First-principles data

Ge3 Sc2 Se3 Te3 (C2/m), +0.8% uniaxial strain along [001] by PBE => maximum distance from Sc to its first-shell neighbors 3.049 angstrom, average lateral strain -0.226 %
CdHgTe2 (P3m1), at 4 GPa by PBEsol => a-axis lattice constant 4.472 angstrom, unit-cell edge length c 7.347 angstrom, ρ 7.415 g/cc, average nearest-neighbor distance 2.742 angstrom, d_min(Hg–first shell) 2.748 angstrom, maximum distance from Hg to its first-shell neighbors 2.751 angstrom
WCoAl10 (R-3) by LAK (remark: doubtful) => density of states within about 0.4 eV of the Fermi energy 0.430 states/eV per atom
Ge2BiSbTe5 (P1), P1 order with 33% unlike pairs by LDA => theoretical E_gap 0.00 eV
Au2 Co1 Cu1 Pd2 (Pm), +2% biaxial strain in the (001) plane by PBE => total magnetic moment per atom 0.38 μB per atom
Nb1 Sb1 Te4, sheet by LDA (remark: doubtful) => electron work function 4.61 eV
HfCoGa (P-62m), -1.5% biaxial strain in the (10-10) plane by LDA => theoretical E_gap 0.00 eV
As2 Ga3 In1 P2 (Pmm2), -0.5% biaxial strain in the (001) plane by GLLB-SC => theoretical E_g^dir 1.318 eV
Ag1 Lu1 S1 Se1 (I41md) by r2SCAN+D3(BJ) => orientationally averaged effective hole mass (harmonic average) 0.525 mₑ
Mg2 S1 Se1 (P3m1) by LDA => theoretical E_gap 2.44 eV
S5 Se3 Sn4, sheet by PBEsol (remark: doubtful) => electron affinity 5.21 eV
MgCdTi2O6 (R3), +2.4% uniaxial strain along [1-100] by SevenNet-l3i5 (machine-learned potential) => E(ε) − E(0) 3.796 meV per atom, uniaxial stress (+ tensile, − compressive) 4.464 GPa
GaSe, sheet, +1.5% biaxial strain in its plane by PBEsol => theoretical E_g^dir 1.873 eV
Ge2 Pd5 Si3 (C2/m), at 2 GPa by r2SCAN+SOC (remark: doubtful: the average over energy may be far from the value at the Fermi level itself, and can even change the other way) => density of states within about 0.2 eV of the Fermi energy 0.304 states/eV per atom
Co4 Hf1 Nb1 Si4 (Cmmm), +2.4% biaxial strain in the (010) plane by PBE => maximum distance from Hf to its first-shell neighbors 3.042 angstrom, strain perpendicular to the (010) plane -1.860 %
Ag2 Cu1 Sn1 (Pm), +1.2% biaxial strain in the (001) plane by PBEsol => density of states within about 0.2 eV of the Fermi energy 0.280 states/eV per atom, average in-plane normal stress (+ tensile, − compressive) 1.124 GPa